Computed values

hexagonal Ti4InPbN2 (P-6m2, hexagonal) | PET-MAD-S 1.6 (machine-learned potential) | lowest optical phonon at the zone centre (negative if imaginary) 47.08 cm⁻¹
monoclinic MnNi2 (P2_1/m, monoclinic) | r2SCAN (remark: doubtful: the cell isn't fully relaxed) | density of states within about 0.4 eV of the Fermi level 1.059 states/eV per atom | spin polarisation near the Fermi level -9.28 % | largest spin moment on one atom 3.650 μB
moganite (SiO2) (C2/c) | PBEsol | hole mass (harmonic mean over directions) 2.920 m_e
hexagonal CoNiPd2 (P-6m2, hexagonal) | LDA | density of states within about 0.2 eV of the Fermi level 1.463 states/eV per atom | spin polarisation near the Fermi level -78.53 % | largest spin moment on one atom 1.877 μB
rhombohedral ordered Cd0.75Zn0.25Se (R3m, rhombohedral) | SCAN | theoretical band gap 0.96 eV
hexagonal YGe2 (P6/mmm, hexagonal) | PBEsol | volume 21.0 Å³ per atom
AgPtB (P-3m1), -1% uniaxial strain along [11-20] | HSE12s | theoretical band gap 0.00 eV
rhombohedral As2S2Se (R3m, rhombohedral), -0.5% equibiaxial strain in (0001) | PBEsol+D3 | mean electron mass 0.18 electron masses